Computed values

a bilayer of α-In2Se3-type Ga2Te3 (fourfold side down) in AbBcA CaAbC stacking, sites lettered from the bottom, anions in capitals
functional: rev-vdW-DF2
remark: not checked against measurements; rough, as the gap is nearly or fully closed; a layer's own planes slip at some shifts, so it may keep its form only by symmetry; sensitive to the choice of valence shells
total energy minus that of the AbBcA BcCaB stacking: 17.94 meV per unit cell
perpendicular distance between facing atomic planes of neighbouring layers: 3.303 Å

bilayer of α-In2Se3-type Al2Te3 (fourfold side down) midway between AbBcA BcCaB and AbBcA CaAbC stacking, stacking written from the bottom layer up, anion sites capitalized
functional: r²SCAN+rVV10
remark: not checked against measurements; rough, as the gap is nearly or fully closed
total energy minus that of the AbBcA BcCaB stacking: 20.02 meV per unit cell
perpendicular distance between facing atomic planes of neighbouring layers: 3.704 Å
dipole potential step (upper vacuum relative to lower vacuum): -2522.1 mV